Simulation summary

DFT (r2SCAN) predicts that Sc₂SeS₂ in Immm has a strongest infrared line of 274 cm-1, a strongest infrared line's intensity of 1548 km/mol, a total infrared intensity of 4013 km/mol and a highest polar longitudinal frequency of 414 cm-1.
r2SCAN and HSE06 gives TcO2 in P21/c a strongest infrared line of 447 cm-1, a strongest infrared line's intensity of 1203 km/mol, a total infrared intensity of 3751 km/mol and a highest polar longitudinal frequency of 840 cm-1.
DFT (r2SCAN) gives Y₂MgZrO₆ in P2₁/c a strongest infrared line of 288 cm-1, a strongest infrared line's intensity of 1014 km/mol, a total infrared intensity of 9346 km/mol and a highest polar longitudinal frequency of 695 cm-1.
r2SCAN+U and HSE06 predicts that LaCr(PO₄)₂ in P3̄ has a strongest infrared line of 1029 cm-1, a strongest infrared line's intensity of 5152 km/mol, a total infrared intensity of 10274 km/mol and a highest polar longitudinal frequency of 1169 cm-1.